Calculated properties

Fm-3m ThN (100) deposited on Fm-3m MgS (100); r²SCAN+rVV10; minimum distance across the interface d_min: 2.33 Å; interfacial dipole: -1.08 eV
film of R3m ZrCl₂ (0001) on Fd-3m Ge (100), fit 2; r²SCAN+rVV10 with HSE06 band edges; VBO (ZrCl₂ relative to Ge): -0.222 eV; CBO (ZrCl₂ relative to Ge): 0.475 eV
AuPt gate on ZrO₂; r²SCAN with HSE06 band edges (remark: a learned potential made the glass; doubtful); hole Schottky barrier: 2.93 eV
Ba₀.₅Sr₀.₅TiO₃/AgTa₀.₅Nb₀.₅O₃ heterojunction (substrate: KTaO₃(001)); a dielectric-dependent hybrid+SOC (remark: this method failed a lab check: barrier for electrons); CBO (AgTa₀.₅Nb₀.₅O₃ relative to Ba₀.₅Sr₀.₅TiO₃): -0.161 eV
Pm-3m BaZrO₃ (100) deposited on P4₂/mnm GeO₂ (100); r²SCAN+rVV10; W_sep: 1.11 J m-2; minimum distance across the interface d_min: 1.79 Å; interfacial dipole: -1.91 eV
Hf₃Ga gate on HfO₂; r²SCAN with HSE06 band edges (remark: a learned potential made the glass; doubtful); hole Schottky barrier: 4.26 eV
C2/c GdNbO4(110) on P-3m1 CaZn2As2(10-11); r²SCAN+rVV10 with HSE06 band edges (remark: 4f levels left out); VBO (GdNbO₄ relative to CaZn₂As₂): -4.14 eV; CBO (GdNbO₄ relative to CaZn₂As₂): -0.171 eV
Fddd BaAu₂P₄ (001) deposited on Fm-3m LuN (100); r²SCAN+rVV10; minimum distance across the interface d_min: 1.75 Å